Simulation summary

Calculations on a slab model of the tetragonal Hf₀.₅Zr₀.₅O₂ (112) surface (P42/nmc, free-standing, 8 cation layers) (indexing cell: 3.6 × 3.6 × 5.2 Å, cation order: alternating Hf/Zr planes, biaxial strain: -1.5%, adsorbates: none) with r2SCAN+rVV10 (remark: not checked against measurements) yield a mean nearest-neighbor cation–anion distance in cation layer 7 from the face with higher E_vac of 2.109 Å and a mean nearest-neighbor cation–anion distance in cation layer 8 from the face with higher E_vac of 2.091 Å.

With r2SCAN+rVV10, we obtain for a slab model of the tetragonal HfO₂ (112) surface (P42/nmc, free-standing, 8 cation layers) (indices referred to a 3.6 × 3.6 × 5.2 Å cell, 1 × (2 N substituting for 3 O) per 36 Å² surface cell on each side) (remark: not checked against measurements; the film left that phase as it relaxed, and what it became depends on the search) a mean nearest-neighbor cation–anion distance in cation layer 7 from the face with higher E_vac of 2.138 Å and a mean nearest-neighbor cation–anion distance in cation layer 8 from the face with higher E_vac of 2.049 Å.

Calculations on an unsupported (0001) nanosheet of 10 cation layers taken from the wurtzite polymorph of GaN (P6_3mc) (before adsorption) with r2SCAN+rVV10 (remark: not checked against measurements; the relaxation didn't fully converge) yield a mean bond length in cation plane 7 from the P+ surface of 1.945 Å, a mean bond length in cation plane 8 from the P+ surface of 1.944 Å, a mean bond length in cation plane 9 from the P+ surface of 1.934 Å and a mean bond length in cation plane 10 from the P+ surface of 1.896 Å.

With r2SCAN+rVV10, we obtain for an isolated slab of 16 cation layers cleaved from bulk rutile SnO₂ (P42/mnm) along the (001) plane (before adsorption) (remark: not checked against measurements) a mean nearest-neighbor cation–anion distance in cation layer 7 from the surface (two-face average) of 2.060 Å and a mean nearest-neighbor cation–anion distance in cation layer 8 from the surface (two-face average) of 2.061 Å.

Calculations on an isolated slab with 8 metal-atom layers built from bulk ferroelectric Pca21 ZrO₂ in the (101) orientation (c as polar axis, F⁻ bound to the positive polar surface and F on O sites of the negative one, areal density 2 per 37 Å² each) with r2SCAN+rVV10 (remark: not checked against measurements) yield a mean bond length in cation plane 7 from the P+ surface of 2.133 Å and a mean bond length in cation plane 8 from the P+ surface of 2.067 Å.

Calculations on the 8-cation-layer free-standing (100) slab of NaCl-type MgO (Fm-3m) (double-sided adsorption, 2 HCl per side per (2×2) cell of 35 Å²) with r2SCAN+rVV10 (remark: not checked against measurements; sensitive to the arrangement of H) yield a mean nearest-neighbor cation–anion distance in cation layer 7 from the face with higher E_vac of 2.090 Å and a mean nearest-neighbor cation–anion distance in cation layer 8 from the face with higher E_vac of 2.132 Å.

With r2SCAN+rVV10, we obtain for a free-standing fluorite (Fm-3m) CeO₂(110) slab with 8 cation layers (double-sided HF adsorption, 2 per side per 42 Å² cell) (remark: not checked against measurements; sensitive to the arrangement of H) a mean nearest-neighbor cation–anion distance in cation layer 7 from the face with higher E_vac of 2.342 Å and a mean nearest-neighbor cation–anion distance in cation layer 8 from the face with higher E_vac of 2.288 Å.